CaFe₂Al₃ [Cmcm, #63] by r2SCAN → 3d-projected local density of states at the Fermi level per eV per calcium atom 0.27, 3d-projected local density of states at the Fermi level per eV per iron atom 0.71, 3p-projected local density of states at the Fermi level per eV per aluminum atom 0.21
Zr3Sn [Cmcm] by r2SCAN → 4d-projected local density of states at the Fermi level per eV per zirconium atom 0.80, 5s-projected local density of states at the Fermi level per eV per tin atom 0.021, 5p-projected local density of states at the Fermi level per eV per tin atom 0.14
Nb2VPt [P42/mmc] by r2SCAN → 4d-projected local density of states at the Fermi level per eV per niobium atom 0.90, 3d-projected local density of states at the Fermi level per eV per vanadium atom 1.16, 5d-projected local density of states at the Fermi level per eV per platinum atom 0.37
Mg₂Ag₈Au [C2/m, #12] by r2SCAN → 4d-projected local density of states at the Fermi level per eV per silver atom 0.035, 5d-projected local density of states at the Fermi level per eV per gold atom 0.062
Mg₃Ir₂Cu [Cmmm, #65] by r2SCAN → 5d-projected local density of states at the Fermi level per eV per iridium atom 0.29, 3d-projected local density of states at the Fermi level per eV per copper atom 0.046
Sr3CaAg4 [Pm] by r2SCAN → 4d-projected local density of states at the Fermi level per eV per strontium atom 0.65, 3d-projected local density of states at the Fermi level per eV per calcium atom 0.44, 4d-projected local density of states at the Fermi level per eV per silver atom 0.025
Sc₃Cu₃GeSi₂ [P6̄2m, #189] by r2SCAN → 3d-projected local density of states at the Fermi level per eV per scandium atom 0.32, 3d-projected local density of states at the Fermi level per eV per copper atom 0.042, 4s-projected local density of states at the Fermi level per eV per germanium atom 0.003, 4p-projected local density of states at the Fermi level per eV per germanium atom 0.14, 3p-projected local density of states at the Fermi level per eV per silicon atom 0.071
La₃Rh₆Sb₂ [Im3̄m, #229] by r2SCAN → 5d-projected local density of states at the Fermi level per eV per lanthanum atom 0.22, 4f-projected local density of states at the Fermi level per eV per lanthanum atom 0.073, 4d-projected local density of states at the Fermi level per eV per rhodium atom 0.57, 5s-projected local density of states at the Fermi level per eV per antimony atom 0.013, 5p-projected local density of states at the Fermi level per eV per antimony atom 0.41